r²SCAN run on AcPtAl (P4/nmm) finished: mean atomic volume = 24.1 Å^3/atom